First-principles data

When SrB$_2$S$_4$ in P2$_1$/c, #14 is calculated with DFT-r2SCAN, the electron effective mass m* is 1.80 m0.
When MgAg$_3$ in I4/mmm, #139 is calculated with DFT-r2SCAN, the ΔE$_f$ is -0.13 eV atom⁻¹.
When Na$_2$CaPbBr$_6$ in R3, #146 is calculated with r²SCAN shifted to the HSE06 gap + spin-orbit coupling, the direct optical absorption onset E$_{onset}$ at 1 μm⁻¹ is 3.97 eV, the theoretical absorption onset energy minus bandgap is 0.01 eV, the direct optical absorption onset E$_{onset}$ at 10 μm⁻¹ is 3.97 eV, the direct optical absorption coefficient α at λ = 589 nm is 0.00 per μm and the theoretical maximum power conversion efficiency of a 0.5 μm thick solar cell from direct absorption is 0.0 %.
We ran DFT-r2SCAN on Ca$_3$SnS$_4$ in P4/mmm, #123 and found that its m$_h$ (∥ ab) is 0.079 m0 and its hole effective mass along c is 36 m0.
We ran DFT-HSE06 on Sn$_2$VBr$_6$ in P2$_1$/c, #14 and found that its theoretical band-gap energy is 2.56 eV.
When CaMg$_3$Ga$_2$ in Immm, #71 is calculated with DFT-r2SCAN, the ρλ product along the least favorable axis is 31.0 ×10⁻¹⁶ Ω m².
When CaIrAl$_2$ in Pnma, #62 is calculated with DFT-r2SCAN, the ΔE$_f$ is -0.79 eV atom⁻¹.
We ran DFT-r2SCAN on CaYB$_{12}$ in P4/mmm, #123 and found that its bare plasma frequency ω$_{pl}$ is 3.89 eV, its √⟨v_F²⟩ is 8.78 ×10⁵ m/s, its λ × ρ$_0$ is 29.1 ×10⁻¹⁶ Ω m², its plasma frequency along the direction where it is lowest is 3.31 eV, its maximum Drude plasma frequency is 4.15 eV and its ρλ along the most favorable axis is 25.6 ×10⁻¹⁶ Ω m².